Simulation summary

crystal	symmetry	system	method	remark	result	lab value
PtNi₂GeSi₂	#6	-	GGA-PBEsol	-	density of states within about 0.4 eV of the Fermi energy 0.287 states/eV per atom	-
NbWMo₂Se₈	#25	+1.5% equibiaxial strain in (010)	GFN1-xTB (tight binding)	-	density of states within about 0.4 eV of the Fermi energy 0.321 states/eV per atom; strain energy per atom 4.273 meV per atom; avg. in-plane stress (+ = tension) 2.225 GPa	-
AuCuSn2	P3m1	-1% uniaxial strain along [0001]	r²SCAN+D3(BJ)	-	density of states within about 0.4 eV of the Fermi energy 0.314 states/eV per atom	-
Fe₃Ni₃Se₈	#12	-3% equibiaxial strain in (001)	optB88-vdW	-	density of states within about 0.4 eV of the Fermi energy 0.768 states/eV per atom; spin polarization ratio near the Fermi energy -15.59 %; largest atomic spin magnetic moment 0.796 μ_B	-
VAlO₃	#161	nonmagnetic calculation	GGA-PBE	-	density of states within about 0.4 eV of the Fermi energy 0.992 states/eV per atom; energy relative to the ferromagnetically initialized configuration 614.4 meV per V atom	-
Sr₂CuTl₂O₆	#64	-2.4% strain along [010], no Poisson relaxation	GGA-PBEsol	-	density of states within about 0.4 eV of the Fermi energy 0.142 states/eV per atom; strain energy per atom 4.048 meV per atom; axial stress under uniaxial loading (tensile positive) -3.572 GPa	-
Sc₅FeN₆	#164	-	GGA-PBE	doubtful	density of states within about 0.4 eV of the Fermi energy 0.221 states/eV per atom; spin polarization ratio near the Fermi energy -83.50 %	-
FeP	Pnma	on the lattice of FeAs	GGA-PBEsol	-	density of states within about 0.4 eV of the Fermi energy 0.575 states/eV per atom; largest atomic spin magnetic moment 1.187 μ_B	unstrained FeP (Pnma): ordered moment = 0.37 μB (for Fe, 4.2 K, Fe II site)